Simulation summary

[r2SCAN meta-GGA] layered perovskite Sr2RuO4, Na atom occupying a Sr lattice site (Na_Sr), 1 of 10 replaced: substitution energy = 3.19 eV